[BEEF-vdW] As2 Ni3 Sb2 (P21/c, no. 14), (010) facet, 12.7 Å film: work function = 4.9 eV